DFT results

According to DFT (PBEsol), Sc substituting for Al at the metastable form of the coincidence interface of Al3Sc(111) with N-terminated wurtzite AlN(000-1) (one antisite atom per 1.16 nm², matched at 4:13 surface cells, rotated by 13.9°, AlN strained by 3.2% and 3.2%) (remark: not checked against measurements; an idealized interface, with no sites tried inside the AlN; the clean interface may be only metastable) has a lowest segregation energy, referenced to a substitutional site in bulk Al₃Sc (negative values favour segregation) of -1.84 eV.
According to r2SCAN meta-GGA, Al₃Sc (L12, Cu3Au structure type), Σ5 (210)[001] symmetric tilt GB, Al on Sc site (most stable site, one antisite atom per 1.12 nm²) has a d_min(Al-Al) from the antisite atom of 2.61 Å, a minimum Al-Sc distance from the antisite atom of 2.88 Å and a Voronoi volume of the Al antisite of 17.9 Å3.
At the PBEsol ΔSCF on r2SCAN+rVV10 geometries level, a C atom (bonded to H and 2 C) of intact adsorbed RuCp2 on clean (110) surface of tungsten (coverage 0.88 per nm²) (remark: its lab check passed, but had no case like this; partly dissociated, with a bond stretched by over 18%) shows a C 1s BE (vs. EF, one-point calibration to experiment) of 284.36 eV.
At the PBEsol ΔSCF on HSE06 geometries level, an O atom (bonded to 2 Si at 1.61 to 1.62 Å with an angle of 130°; 1.3 Å into the amorphous SiO2 from the SiO2/HfO2 interface nearest the channel's upper face) in a stack of HfO₂/SiO₂ (La-doped) on Si(001) (remark: atoms' shifts narrowly missed their lab check; one small model of the interface) shows an O 1s photoelectron peak shift in binding energy, zeroed at the mean line within the amorphous SiO₂ film on the channel's upper side of 0.22 eV, an O 1s initial-state shift with respect to the average binding energy in the interior of the amorphous SiO₂ on top of the channel of 0.19 eV and a final-state term of ΔBE(O 1s) vs. avg. BE inside a-SiO₂ on the channel's top side of 0.03 eV.
At the LAK on r2SCAN geometries level, an O atom (bonded to 3 In at 1.99 to 2.08 Å) in amorphous In-Ga oxide (In:Ga = 2:1) (defect-free, quenched sample 1) (remark: such values missed their lab check; a learned potential made the glass) shows a nuclear quadrupole coupling constant C_Q of ¹⁷O of 4.64 MHz.
At the optB88-vdW//rev-vdW-DF2 level, surface decomposition of WOF₄* to WOF₃* + F* on the Si termination of tetragonal-phase WSi₂(112) (remark: this method puts whole depositions too far uphill) shows a surface reaction energy ΔE, each adsorbate in its own cell of -2.33 eV.
At the PBEsol ΔSCF on r2SCAN+rVV10 geometries level, a C atom (in C13H17HfO; bonded to 3 C and Hf; one of 2 alike) of the adsorbed product of the step Si-H* + Hf(MeCp)2Me(OMe) → Si-Hf(MeCp)2(OMe)* + CH4 on (2×1)-reconstructed Si(100) surface with each dimer atom capped by one H (coverage 0.85 per nm²) (remark: its lab check passed, but had no case like this; the product may have lower forms) shows a binding energy Eb of the carbon 1s level with respect to the vacuum level of the surface without adsorbates (calibrated to one measured line) of 289.79 eV.
At the HSE06-D3(BJ)//r2SCAN+rVV10 level, the reaction In* + 3 F* + 2 Hhfac(g) → In vacancy + InF(hfac)2(g) + 2 HF(g) at a top In atom (originally bonded to 6 F) on (011̄2) surface of InF₃ (1.17 nm² cell) (remark: r2SCAN+rVV10 missed its lab check on which materials etch) shows a net reaction energy per atom removed of 3.57 eV.